Computed values

PBEsol gives a neutral Ir-on-Pd antisite in Y5Ir4Pd in P4/mmm (40-atom cell, from the pure elements) a formation enthalpy of 0.28 eV. r2SCAN predicts that a neutral Nb-on-Ta antisite (site 1 of 3) in Ta6Nb5 in C2/m (33-atom cell, Ta-rich) has a formation enthalpy of -0.02 eV. PBEsol predicts that a neutral Se vacancy (site 1 of 2) in Cu2FeSiSe4 in Fmm2 (32-atom cell, from the pure elements) (remark: doubtful) has a formation enthalpy of 2.82 eV. vdW-DF-cx gives a neutral tin-on-iron antisite ($\mathrm{Sn_{Fe}}$) in Sn$_4$CoFe in I422 (24-atom supercell, elemental reference states) (remark: doubtful: it includes the strain energy of another functional's geometry) a formation enthalpy of 1.50 eV.